Computed values

- RhRu3Mo2Si2 (I4mm, #107): PET-OMat-S (machine-learned potential) (remark: doubtful: the cell and its end members may not have kept one structure) energy of mixing from MoRu2Si and MoRh2Si in the P4/mmm structure -18.25 meV/atom